Computed values

According to a mean-field microkinetic model on rev-vdW-DF2 (worse than guessing on published processes), thermal Cu ALD on Cu(111) using Cu(P(CH3)3)Cp followed by HCOOH (doses: 10 Pa for 2 s then 100 Pa for 10 s, with 5 s purges) (remark: this model missed its lab check; the precursor already loosens a ligand as it lands; the model has no sink for the precursor's carbon, so any that stays limits growth; self-limited growth) has a net Cu growth per cycle (200 °C) of 3.2 atoms/nm², a net Cu growth per cycle (300 °C) of 3.2 atoms/nm² and a net Cu growth per cycle (400 °C) of 4.4 atoms/nm².